tetragonal ordered Mg$_{0.25}$Cd$_{0.5}$Zn$_{0.25}$S in No. 111 | GGA-PBEsol | direction-averaged hole mass m$_{h}$ (harmonic mean): 0.400 m₀ | modulus of rigidity (Hill average): 20.83 GPa | polycrystalline Young's modulus (Hill): 56.43 GPa | maximum phonon frequency at Γ (simulation cell): 342.4 cm⁻¹ | ΔH$_{mix}$ relative to Mg$_{3}$ZnS$_{4}$ (P$\bar{4}$3m) and Cd$_{3}$ZnS$_{4}$ (P$\bar{4}$3m): -0.166 meV atom⁻¹ | ν$_{H}$: 0.354